Relaxed structures from a DFT study of O3 adsorbed on Rh(211) precovered with 1.7 (MeCp) per nm²

They can include metastable forms and reference structures, such as a clean host or a free molecule. Learned potentials proposed many of the starting structures, and made any amorphous part.

A slab (C18H21O3Rh120), relaxed in rev-vdW-DF2 with the first 60 atoms held:
162
Lattice="13.4753 0 0 -2.6951 13.2031 0 0 0 25" pbc="T T F"
Rh 6.738 0 6
Rh -0.27 1.32 6
Rh 6.199 2.641 6
Rh -0.808 3.961 6
Rh 5.66 5.281 6
Rh -1.347 6.601 6
Rh 5.121 7.922 6
Rh -1.887 9.242 6
Rh 4.582 10.562 6
Rh -2.426 11.883 6
Rh 2.156 0.44 6.778
Rh 8.624 1.76 6.778
Rh 1.617 3.081 6.778
Rh 8.085 4.401 6.778
Rh 1.078 5.721 6.778
Rh 7.546 7.042 6.778
Rh 0.539 8.362 6.778
Rh 7.007 9.682 6.778
Rh 0 11.002 6.778
Rh 6.468 12.323 6.778
Rh 11.05 0.88 7.556
Rh 4.043 2.2 7.556
Rh 10.511 3.521 7.556
Rh 3.504 4.841 7.556
Rh 9.972 6.161 7.556
Rh 2.965 7.482 7.556
Rh 9.433 8.802 7.556
Rh 2.426 10.122 7.556
Rh 8.894 11.443 7.556
Rh 1.887 12.763 7.556
Rh 0 0 8.334
Rh 6.468 1.32 8.334
Rh -0.539 2.641 8.334
Rh 5.929 3.961 8.334
Rh -1.078 5.281 8.334
Rh 5.39 6.601 8.334
Rh -1.617 7.922 8.334
Rh 4.851 9.242 8.334
Rh -2.156 10.562 8.334
Rh 4.312 11.883 8.334
Rh 8.894 0.44 9.112
Rh 1.887 1.76 9.112
Rh 8.355 3.081 9.112
Rh 1.347 4.401 9.112
Rh 7.816 5.721 9.112
Rh 0.808 7.042 9.112
Rh 7.277 8.362 9.112
Rh 0.27 9.682 9.112
Rh 6.738 11.002 9.112
Rh -0.269 12.323 9.112
Rh 4.312 0.88 9.89
Rh 10.78 2.2 9.89
Rh 3.773 3.521 9.89
Rh 10.241 4.841 9.89
Rh 3.234 6.161 9.89
Rh 9.702 7.482 9.89
Rh 2.695 8.802 9.89
Rh 9.163 10.122 9.89
Rh 2.156 11.443 9.89
Rh 8.624 12.763 9.89
Rh 6.722 0.001 10.661
Rh 13.189 1.316 10.663
Rh 6.182 2.634 10.656
Rh 12.655 3.958 10.657
Rh 5.641 5.277 10.661
Rh 12.109 6.598 10.661
Rh 5.102 7.92 10.652
Rh 11.571 9.241 10.666
Rh 4.563 10.56 10.66
Rh 11.034 11.88 10.661
Rh 2.135 0.425 11.42
Rh 8.607 1.779 11.417
Rh 1.603 3.066 11.4
Rh 8.06 4.387 11.435
Rh 1.059 5.716 11.395
Rh 7.521 7.037 11.426
Rh 0.521 8.366 11.389
Rh 6.985 9.664 11.413
Rh -0.021 11.012 11.414
Rh 6.45 12.32 11.391
Rh 11.051 0.896 12.193
Rh 4.048 2.2 12.223
Rh 10.512 3.525 12.182
Rh 3.507 4.835 12.186
Rh 9.97 6.163 12.208
Rh 2.967 7.473 12.21
Rh 9.431 8.797 12.189
Rh 2.422 10.145 12.197
Rh 8.903 11.428 12.196
Rh 1.881 12.767 12.19
Rh 13.469 0.001 13.036
Rh 6.472 1.315 13.016
Rh -0.538 2.662 13.038
Rh 5.92 3.947 13.009
Rh -1.067 5.284 13.035
Rh 5.38 6.61 13.012
Rh 11.852 7.915 13.029
Rh 4.838 9.25 13.032
Rh 11.317 10.559 13.037
Rh 4.295 11.887 13.028
Rh 8.872 0.406 13.663
Rh 1.856 1.784 13.684
Rh 1.35 4.414 13.7
Rh 7.789 5.712 13.669
Rh 0.791 7.035 13.696
Rh 0.247 9.648 13.669
Rh 6.701 11.02 13.666
Rh 7.204 8.374 13.822
Rh -0.332 12.304 13.831
Rh 8.303 3.055 13.897
Rh 10.24 4.824 14.435
Rh 2.636 8.787 14.41
Rh 8.573 12.749 14.399
Rh 4.245 0.864 14.452
Rh 10.739 2.151 14.472
Rh 3.745 3.511 14.478
Rh 3.2 6.191 14.483
Rh 9.619 7.476 14.462
Rh 9.081 10.133 14.485
Rh 2.077 11.405 14.489
C 8.288 2.292 15.985
C 8.219 3.72 16.03
C 7.32 8.459 15.983
C -0.174 12.358 15.994
H 7.429 1.628 16.098
H 7.293 4.276 16.188
C 8.342 7.425 16.236
C 3.108 0.488 16.257
C 9.671 1.892 16.316
O 4.378 3.82 16.29
C 9.566 4.244 16.343
O 3.91 6.146 16.292
H 6.276 8.277 16.267
H -0.216 9.508 16.288
C 7.966 9.759 16.314
H 6.273 11.116 16.305
C 0.893 11.371 16.318
H -1.212 12.146 16.282
H 2.509 1.359 16.53
C 10.45 3.084 16.534
H 8.062 6.409 16.507
C 4.501 0.331 16.561
O 4.836 5.127 16.645
C 9.59 8.062 16.559
C 9.358 9.506 16.58
C 2.105 12.103 16.582
H 9.904 0.924 16.764
H 12.368 3.988 16.938
C 0.553 10.024 16.89
C 7.176 10.894 16.901
H 5.126 1.094 17.03
H 9.7 5.132 16.971
H 10.444 7.589 17.046
H 1.434 9.365 16.953
H 7.781 11.813 16.967
H 10.032 10.208 17.075
H 2.986 11.683 17.072
H 12.323 2.228 17.181
C 11.743 3.155 17.29
H 0.148 10.148 17.912
H 6.847 10.626 17.923
H 11.543 3.311 18.366

A slab (C18H21O3Rh120), relaxed in rev-vdW-DF2 with the first 60 atoms held:
162
Lattice="13.4753 0 0 -2.6951 13.2031 0 0 0 25" pbc="T T F"
Rh 6.738 0 6
Rh -0.27 1.32 6
Rh 6.199 2.641 6
Rh -0.808 3.961 6
Rh 5.66 5.281 6
Rh -1.347 6.601 6
Rh 5.121 7.922 6
Rh -1.887 9.242 6
Rh 4.582 10.562 6
Rh -2.426 11.883 6
Rh 2.156 0.44 6.778
Rh 8.624 1.76 6.778
Rh 1.617 3.081 6.778
Rh 8.085 4.401 6.778
Rh 1.078 5.721 6.778
Rh 7.546 7.042 6.778
Rh 0.539 8.362 6.778
Rh 7.007 9.682 6.778
Rh 0 11.002 6.778
Rh 6.468 12.323 6.778
Rh 11.05 0.88 7.556
Rh 4.043 2.2 7.556
Rh 10.511 3.521 7.556
Rh 3.504 4.841 7.556
Rh 9.972 6.161 7.556
Rh 2.965 7.482 7.556
Rh 9.433 8.802 7.556
Rh 2.426 10.122 7.556
Rh 8.894 11.443 7.556
Rh 1.887 12.763 7.556
Rh 0 0 8.334
Rh 6.468 1.32 8.334
Rh -0.539 2.641 8.334
Rh 5.929 3.961 8.334
Rh -1.078 5.281 8.334
Rh 5.39 6.601 8.334
Rh -1.617 7.922 8.334
Rh 4.851 9.242 8.334
Rh -2.156 10.562 8.334
Rh 4.312 11.883 8.334
Rh 8.894 0.44 9.112
Rh 1.887 1.76 9.112
Rh 8.355 3.081 9.112
Rh 1.347 4.401 9.112
Rh 7.816 5.721 9.112
Rh 0.808 7.042 9.112
Rh 7.277 8.362 9.112
Rh 0.27 9.682 9.112
Rh 6.738 11.002 9.112
Rh -0.269 12.323 9.112
Rh 4.312 0.88 9.89
Rh 10.78 2.2 9.89
Rh 3.773 3.521 9.89
Rh 10.241 4.841 9.89
Rh 3.234 6.161 9.89
Rh 9.702 7.482 9.89
Rh 2.695 8.802 9.89
Rh 9.163 10.122 9.89
Rh 2.156 11.443 9.89
Rh 8.624 12.763 9.89
Rh 13.197 1.316 10.661
Rh 6.183 2.633 10.667
Rh 12.649 3.957 10.663
Rh 5.641 5.276 10.655
Rh 12.111 6.596 10.658
Rh 5.098 7.919 10.655
Rh 11.569 9.242 10.663
Rh 4.563 10.567 10.661
Rh 11.036 11.882 10.661
Rh 4.031 13.202 10.661
Rh 2.144 0.426 11.418
Rh 8.613 1.75 11.426
Rh 1.601 3.067 11.401
Rh 8.061 4.396 11.425
Rh 1.063 5.715 11.389
Rh 7.522 7.022 11.416
Rh 0.52 8.367 11.39
Rh 6.977 9.678 11.399
Rh -0.028 11.01 11.42
Rh 6.451 12.343 11.422
Rh 11.054 0.884 12.185
Rh 4.051 2.2 12.226
Rh 10.512 3.527 12.212
Rh 3.504 4.833 12.186
Rh 9.972 6.155 12.186
Rh 2.965 7.473 12.21
Rh 9.438 8.791 12.192
Rh 2.423 10.143 12.199
Rh 8.893 11.459 12.192
Rh 1.882 12.767 12.19
Rh -0.001 0.012 13.035
Rh 6.472 1.309 13.024
Rh -0.534 2.654 13.034
Rh 5.922 3.959 13.019
Rh -1.072 5.285 13.043
Rh 5.374 6.603 13.018
Rh 11.858 7.909 13.025
Rh 4.833 9.249 13.025
Rh 11.309 10.565 13.042
Rh 4.305 11.888 13.023
Rh 1.86 1.784 13.684
Rh 8.331 3.071 13.668
Rh 1.337 4.413 13.696
Rh 0.789 7.034 13.692
Rh 7.238 8.379 13.673
Rh 0.245 9.65 13.671
Rh 6.712 10.969 13.669
Rh 7.747 5.729 13.818
Rh -0.33 12.305 13.835
Rh 8.842 0.417 13.901
Rh 10.78 2.184 14.437
Rh 2.639 8.784 14.408
Rh 9.107 10.107 14.396
Rh 4.252 0.865 14.451
Rh 3.737 3.517 14.478
Rh 10.162 4.837 14.467
Rh 3.189 6.182 14.484
Rh 9.626 7.488 14.459
Rh 2.083 11.407 14.488
Rh 8.584 12.715 14.475
C 8.77 1.076 16.032
C 7.848 5.831 15.975
C -0.154 12.364 15.999
C 6.133 12.85 15.987
H 5.273 12.188 16.098
H 7.851 1.645 16.187
C 8.885 4.816 16.244
C 3.127 0.495 16.262
C 10.119 1.594 16.346
H 6.802 5.649 16.252
C 8.493 7.132 16.267
H -0.178 9.513 16.279
C 0.916 11.38 16.322
H -1.189 12.148 16.292
C 7.514 12.443 16.32
O 4.188 3.773 16.352
O 3.689 6.101 16.358
C 10.994 0.426 16.538
H 2.531 1.367 16.536
H 8.623 3.799 16.529
C 4.522 0.34 16.56
C 10.121 5.473 16.557
C 9.882 6.923 16.582
H 7.921 8.012 16.567
C 2.127 12.113 16.58
O 4.537 5.064 16.839
H 7.742 11.469 16.759
H 12.938 1.286 16.917
C 0.58 10.031 16.892
H 5.15 1.105 17.019
H 10.256 2.48 16.976
H 11.836 7.727 16.984
H 1.465 9.379 16.965
H 10.98 5.019 17.055
H 10.518 8.919 17.11
H 3.003 11.693 17.078
H 10.133 12.742 17.246
C 12.283 0.492 17.303
C 10.792 7.871 17.302
H 0.16 10.152 17.909
H 12.081 0.708 18.368
H 10.746 7.693 18.392

A slab (C18H21O3Rh120), relaxed in rev-vdW-DF2 with the first 60 atoms held:
162
Lattice="13.4753 0 0 -2.6951 13.2031 0 0 0 25" pbc="T T F"
Rh 6.738 0 6
Rh -0.27 1.32 6
Rh 6.199 2.641 6
Rh -0.808 3.961 6
Rh 5.66 5.281 6
Rh -1.347 6.601 6
Rh 5.121 7.922 6
Rh -1.887 9.242 6
Rh 4.582 10.562 6
Rh -2.426 11.883 6
Rh 2.156 0.44 6.778
Rh 8.624 1.76 6.778
Rh 1.617 3.081 6.778
Rh 8.085 4.401 6.778
Rh 1.078 5.721 6.778
Rh 7.546 7.042 6.778
Rh 0.539 8.362 6.778
Rh 7.007 9.682 6.778
Rh 0 11.002 6.778
Rh 6.468 12.323 6.778
Rh 11.05 0.88 7.556
Rh 4.043 2.2 7.556
Rh 10.511 3.521 7.556
Rh 3.504 4.841 7.556
Rh 9.972 6.161 7.556
Rh 2.965 7.482 7.556
Rh 9.433 8.802 7.556
Rh 2.426 10.122 7.556
Rh 8.894 11.443 7.556
Rh 1.887 12.763 7.556
Rh 0 0 8.334
Rh 6.468 1.32 8.334
Rh -0.539 2.641 8.334
Rh 5.929 3.961 8.334
Rh -1.078 5.281 8.334
Rh 5.39 6.601 8.334
Rh -1.617 7.922 8.334
Rh 4.851 9.242 8.334
Rh -2.156 10.562 8.334
Rh 4.312 11.883 8.334
Rh 8.894 0.44 9.112
Rh 1.887 1.76 9.112
Rh 8.355 3.081 9.112
Rh 1.347 4.401 9.112
Rh 7.816 5.721 9.112
Rh 0.808 7.042 9.112
Rh 7.277 8.362 9.112
Rh 0.27 9.682 9.112
Rh 6.738 11.002 9.112
Rh -0.269 12.323 9.112
Rh 4.312 0.88 9.89
Rh 10.78 2.2 9.89
Rh 3.773 3.521 9.89
Rh 10.241 4.841 9.89
Rh 3.234 6.161 9.89
Rh 9.702 7.482 9.89
Rh 2.695 8.802 9.89
Rh 9.163 10.122 9.89
Rh 2.156 11.443 9.89
Rh 8.624 12.763 9.89
Rh 5.107 7.921 10.649
Rh 13.196 1.314 10.655
Rh 6.178 2.628 10.668
Rh 12.651 3.957 10.652
Rh 5.642 5.269 10.684
Rh 12.117 6.601 10.652
Rh 11.572 9.242 10.663
Rh 4.568 10.561 10.668
Rh 11.039 11.881 10.663
Rh 4.032 13.199 10.653
Rh 2.144 0.425 11.421
Rh 8.611 1.734 11.428
Rh 1.594 3.066 11.395
Rh 8.063 4.392 11.371
Rh 1.049 5.712 11.394
Rh 7.513 7.039 11.449
Rh 0.526 8.367 11.392
Rh 6.989 9.673 11.428
Rh -0.013 11.01 11.412
Rh 6.45 12.325 11.429
Rh 11.05 0.877 12.177
Rh 4.039 2.197 12.223
Rh 10.483 3.496 12.199
Rh 3.5 4.829 12.172
Rh 9.945 6.173 12.194
Rh 2.964 7.476 12.189
Rh 9.431 8.805 12.189
Rh 2.432 10.144 12.206
Rh 8.895 11.447 12.21
Rh 1.886 12.765 12.195
Rh 0.003 0 13.026
Rh 6.464 1.28 12.994
Rh 12.922 2.634 13.027
Rh 12.387 5.291 13.027
Rh 5.353 6.628 12.999
Rh -1.613 7.919 13.017
Rh 4.846 9.244 13.031
Rh -2.151 10.561 13.034
Rh 4.306 11.889 13.03
Rh 5.903 3.951 13.088
Rh 1.854 1.796 13.681
Rh 8.323 3.112 13.684
Rh 1.27 4.394 13.67
Rh 7.804 5.731 13.731
Rh 0.809 7.019 13.689
Rh 0.257 9.65 13.673
Rh 6.711 11.001 13.672
Rh -0.326 12.3 13.832
Rh 8.841 0.443 13.922
Rh 7.224 8.342 13.855
Rh 10.254 4.85 14.402
Rh 2.645 8.755 14.41
Rh 8.623 12.775 14.434
Rh 4.239 0.881 14.463
Rh 10.736 2.231 14.47
Rh 3.664 3.493 14.529
Rh 3.183 6.197 14.524
Rh 9.679 7.463 14.469
Rh 9.1 10.112 14.458
Rh 2.083 11.404 14.494
O 6.75 3.648 15.022
O 7.119 4.961 15.442
O 3.611 4.887 15.801
C 8.607 1.157 16.024
C 7.418 8.282 16.046
C -0.171 12.344 15.995
C 6.351 13 16.056
H 7.573 1.481 16.152
C 7.947 9.651 16.246
H 5.69 12.146 16.214
C 3.114 0.472 16.266
H 5.769 6.9 16.347
C 8.588 7.395 16.304
H 5.286 8.616 16.301
H -0.223 9.494 16.277
C 0.892 11.354 16.318
H -1.21 12.134 16.281
C 7.801 12.982 16.349
C 9.758 2.036 16.357
C 10.907 1.172 16.496
H 2.512 1.337 16.548
C 9.352 9.601 16.547
H 7.273 10.458 16.529
C 4.507 0.309 16.571
H 8.454 6.366 16.639
C 6.072 7.918 16.631
C 9.749 8.194 16.562
C 2.106 12.081 16.586
H 8.818 3.967 16.66
H 1.424 9.342 16.946
C 0.547 10.005 16.884
H 5.14 1.061 17.044
H 11.835 1.469 16.986
H 10.678 7.838 17.011
H 9.934 10.39 17.026
H 8.256 12.201 16.964
C 9.588 3.324 17.117
H 2.981 11.658 17.084
H 10.538 3.878 17.178
H 6.129 7.959 17.736
H 0.138 10.127 17.906
H 9.261 3.114 18.153

A slab (C18H21O3Rh120), relaxed in rev-vdW-DF2 with the first 60 atoms held:
162
Lattice="13.4753 0 0 -2.6951 13.2031 0 0 0 25" pbc="T T F"
Rh 6.738 0 6
Rh -0.27 1.32 6
Rh 6.199 2.641 6
Rh -0.808 3.961 6
Rh 5.66 5.281 6
Rh -1.347 6.601 6
Rh 5.121 7.922 6
Rh -1.887 9.242 6
Rh 4.582 10.562 6
Rh -2.426 11.883 6
Rh 2.156 0.44 6.778
Rh 8.624 1.76 6.778
Rh 1.617 3.081 6.778
Rh 8.085 4.401 6.778
Rh 1.078 5.721 6.778
Rh 7.546 7.042 6.778
Rh 0.539 8.362 6.778
Rh 7.007 9.682 6.778
Rh 0 11.002 6.778
Rh 6.468 12.323 6.778
Rh 11.05 0.88 7.556
Rh 4.043 2.2 7.556
Rh 10.511 3.521 7.556
Rh 3.504 4.841 7.556
Rh 9.972 6.161 7.556
Rh 2.965 7.482 7.556
Rh 9.433 8.802 7.556
Rh 2.426 10.122 7.556
Rh 8.894 11.443 7.556
Rh 1.887 12.763 7.556
Rh 0 0 8.334
Rh 6.468 1.32 8.334
Rh -0.539 2.641 8.334
Rh 5.929 3.961 8.334
Rh -1.078 5.281 8.334
Rh 5.39 6.601 8.334
Rh -1.617 7.922 8.334
Rh 4.851 9.242 8.334
Rh -2.156 10.562 8.334
Rh 4.312 11.883 8.334
Rh 8.894 0.44 9.112
Rh 1.887 1.76 9.112
Rh 8.355 3.081 9.112
Rh 1.347 4.401 9.112
Rh 7.816 5.721 9.112
Rh 0.808 7.042 9.112
Rh 7.277 8.362 9.112
Rh 0.27 9.682 9.112
Rh 6.738 11.002 9.112
Rh -0.269 12.323 9.112
Rh 4.312 0.88 9.89
Rh 10.78 2.2 9.89
Rh 3.773 3.521 9.89
Rh 10.241 4.841 9.89
Rh 3.234 6.161 9.89
Rh 9.702 7.482 9.89
Rh 2.695 8.802 9.89
Rh 9.163 10.122 9.89
Rh 2.156 11.443 9.89
Rh 8.624 12.763 9.89
Rh 13.192 1.316 10.649
Rh 4.029 13.195 10.649
Rh 6.175 2.628 10.664
Rh 12.65 3.96 10.652
Rh 5.642 5.27 10.683
Rh 12.119 6.605 10.659
Rh 5.109 7.922 10.651
Rh 11.577 9.239 10.662
Rh 4.577 10.561 10.662
Rh 11.037 11.876 10.664
Rh 2.14 0.425 11.4
Rh 8.598 1.731 11.436
Rh 1.589 3.076 11.388
Rh 8.063 4.393 11.372
Rh 1.048 5.723 11.402
Rh 7.516 7.038 11.447
Rh 0.527 8.377 11.428
Rh 6.999 9.674 11.424
Rh -0.006 10.981 11.418
Rh 6.446 12.325 11.432
Rh 11.045 0.877 12.174
Rh 4.03 2.204 12.205
Rh 10.48 3.496 12.199
Rh 3.497 4.843 12.173
Rh 9.946 6.173 12.198
Rh 2.961 7.49 12.211
Rh 9.433 8.804 12.191
Rh 2.437 10.117 12.186
Rh 8.896 11.445 12.212
Rh 1.894 12.736 12.204
Rh 13.468 0.01 13.019
Rh 6.451 1.277 12.996
Rh 12.923 2.63 13.026
Rh 12.385 5.283 13.026
Rh 5.353 6.631 12.999
Rh -1.613 7.925 13.014
Rh 4.855 9.247 13.023
Rh -2.154 10.563 13.022
Rh 4.308 11.879 13.031
Rh 5.896 3.956 13.084
Rh 1.859 1.773 13.692
Rh 8.316 3.111 13.685
Rh 1.273 4.377 13.67
Rh 7.803 5.731 13.731
Rh 0.809 6.995 13.68
Rh 6.711 11.001 13.671
Rh -0.305 12.343 13.672
Rh 8.84 0.442 13.922
Rh 7.224 8.341 13.853
Rh 0.219 9.679 13.889
Rh 4.229 0.894 14.414
Rh 10.25 4.849 14.403
Rh 2.681 8.764 14.449
Rh 8.623 12.776 14.434
Rh 10.734 2.232 14.468
Rh 3.663 3.454 14.541
Rh 3.193 6.158 14.516
Rh 9.677 7.462 14.476
Rh 9.1 10.11 14.461
Rh 2.126 11.462 14.466
O 6.744 3.651 15.019
O 7.11 4.963 15.44
O 3.61 4.857 15.805
C 8.607 1.164 16.025
C 7.405 8.285 16.04
C 0.286 9.011 16.001
C 0 10.414 15.998
H -0.46 8.226 16.136
H -0.997 10.842 16.126
C 6.351 13.007 16.057
H 7.573 1.489 16.156
C 7.937 9.653 16.243
H 5.688 12.154 16.216
H 5.756 6.903 16.337
C 8.572 7.394 16.305
H 5.272 8.618 16.275
C 1.717 8.829 16.322
C 7.801 12.987 16.349
C 9.76 2.042 16.357
C 1.234 11.159 16.354
C 10.909 1.177 16.494
C 2.283 10.159 16.485
H 7.265 10.463 16.523
H 8.432 6.366 16.64
C 6.055 7.923 16.619
C 9.733 8.19 16.571
C 9.341 9.599 16.551
H 8.829 3.978 16.651
H 0.527 13.175 16.724
H 2.074 7.96 16.881
H 11.839 1.473 16.98
H 10.65 7.831 17.04
H 3.229 10.351 16.991
H 9.919 10.387 17.038
H 8.256 12.206 16.963
C 9.594 3.332 17.113
H 10.547 3.88 17.175
C 1.186 12.416 17.183
H 2.188 12.855 17.303
H 6.103 7.971 17.725
H 9.261 3.127 18.148
H 0.789 12.202 18.193

A slab (C18H21O3Rh120), relaxed in rev-vdW-DF2 with the first 60 atoms held:
162
Lattice="13.4753 0 0 -2.6951 13.2031 0 0 0 27.5" pbc="T T F"
Rh 6.738 0 6
Rh -0.27 1.32 6
Rh 6.199 2.641 6
Rh -0.808 3.961 6
Rh 5.66 5.281 6
Rh -1.347 6.601 6
Rh 5.121 7.922 6
Rh -1.887 9.242 6
Rh 4.582 10.562 6
Rh -2.426 11.883 6
Rh 2.156 0.44 6.778
Rh 8.624 1.76 6.778
Rh 1.617 3.081 6.778
Rh 8.085 4.401 6.778
Rh 1.078 5.721 6.778
Rh 7.546 7.042 6.778
Rh 0.539 8.362 6.778
Rh 7.007 9.682 6.778
Rh 0 11.002 6.778
Rh 6.468 12.323 6.778
Rh 11.05 0.88 7.556
Rh 4.043 2.2 7.556
Rh 10.511 3.521 7.556
Rh 3.504 4.841 7.556
Rh 9.972 6.161 7.556
Rh 2.965 7.482 7.556
Rh 9.433 8.802 7.556
Rh 2.426 10.122 7.556
Rh 8.894 11.443 7.556
Rh 1.887 12.763 7.556
Rh 0 0 8.334
Rh 6.468 1.32 8.334
Rh -0.539 2.641 8.334
Rh 5.929 3.961 8.334
Rh -1.078 5.281 8.334
Rh 5.39 6.601 8.334
Rh -1.617 7.922 8.334
Rh 4.851 9.242 8.334
Rh -2.156 10.562 8.334
Rh 4.312 11.883 8.334
Rh 8.894 0.44 9.112
Rh 1.887 1.76 9.112
Rh 8.355 3.081 9.112
Rh 1.347 4.401 9.112
Rh 7.816 5.721 9.112
Rh 0.808 7.042 9.112
Rh 7.277 8.362 9.112
Rh 0.27 9.682 9.112
Rh 6.738 11.002 9.112
Rh -0.269 12.323 9.112
Rh 4.312 0.88 9.89
Rh 10.78 2.2 9.89
Rh 3.773 3.521 9.89
Rh 10.241 4.841 9.89
Rh 3.234 6.161 9.89
Rh 9.702 7.482 9.89
Rh 2.695 8.802 9.89
Rh 9.163 10.122 9.89
Rh 2.156 11.443 9.89
Rh 8.624 12.763 9.89
Rh 13.189 1.316 10.654
Rh 6.178 2.641 10.663
Rh 12.649 3.964 10.663
Rh 5.643 5.28 10.661
Rh 12.116 6.601 10.663
Rh 5.11 7.915 10.662
Rh 11.575 9.236 10.669
Rh 4.561 10.558 10.661
Rh 11.036 11.878 10.654
Rh 4.023 13.199 10.659
Rh 2.133 0.419 11.415
Rh 8.601 1.767 11.389
Rh 1.587 3.076 11.4
Rh 8.055 4.408 11.42
Rh 1.06 5.74 11.421
Rh 7.53 7.025 11.416
Rh 0.527 8.351 11.426
Rh 6.984 9.666 11.397
Rh -0.023 10.999 11.425
Rh 6.448 12.316 11.382
Rh 11.043 0.891 12.176
Rh 4.046 2.191 12.191
Rh 10.506 3.547 12.2
Rh 3.501 4.855 12.191
Rh 9.969 6.16 12.192
Rh 2.966 7.485 12.186
Rh 9.44 8.782 12.199
Rh 2.425 10.128 12.21
Rh 8.895 11.432 12.176
Rh 1.884 12.758 12.186
Rh 6.47 1.31 13.028
Rh 12.917 2.642 13.029
Rh 5.923 3.966 13.039
Rh 12.39 5.286 13.025
Rh 5.389 6.612 13.039
Rh 11.857 7.911 13.028
Rh 4.848 9.252 13.029
Rh 11.312 10.563 13.033
Rh 4.314 11.888 13.036
Rh 10.768 13.199 13.028
Rh 8.877 0.427 13.686
Rh 1.848 1.773 13.674
Rh 8.337 3.045 13.676
Rh 1.321 4.365 13.669
Rh 7.251 8.391 13.682
Rh 0.246 9.674 13.671
Rh 6.718 11.012 13.692
Rh 7.761 5.712 13.83
Rh -0.34 12.325 13.84
Rh 0.759 7.018 13.899
Rh 10.731 2.156 14.41
Rh 3.717 3.506 14.396
Rh 2.697 8.781 14.44
Rh 9.099 10.144 14.409
Rh 8.563 12.753 14.411
Rh 4.239 0.894 14.457
Rh 10.163 4.803 14.494
Rh 3.191 6.112 14.477
Rh 9.638 7.487 14.47
Rh 2.079 11.438 14.465
C 7.894 5.761 15.99
C 0.733 6.248 15.982
C 0.702 7.679 16.034
C -0.234 12.409 16.016
H -0.139 5.603 16.093
H 7.816 2.902 16.25
H -0.207 8.264 16.188
C 3.109 0.525 16.26
C 8.94 4.755 16.317
H 6.855 5.563 16.28
C 2.105 5.818 16.318
C 8.501 7.083 16.268
H -1.997 11.169 16.278
C 0.849 11.419 16.252
H -2.331 12.912 16.273
C 2.058 8.17 16.354
C 4.5 0.334 16.558
H 2.524 1.395 16.566
C 10.163 5.461 16.589
C 9.891 6.898 16.573
C 2.91 6.987 16.553
H 7.908 7.95 16.562
H 0.608 10.405 16.566
C -1.606 12.149 16.595
C 2.077 12.1 16.555
H 2.319 4.837 16.749
C 8.568 3.413 16.879
H 4.871 7.798 16.948
H 5.156 1.065 17.033
H 9.441 2.75 16.979
H 2.209 9.054 16.985
H 2.953 11.66 17.034
H 11.022 5.025 17.105
H 10.533 7.632 17.062
H 4.711 6.052 17.289
C 4.192 7.019 17.328
H -1.556 12.164 17.7
H 8.121 3.551 17.882
H 3.989 7.237 18.392
O 5.618 5.44 20.204
O 7.106 3.916 20.818
O 6.225 4.803 21.163
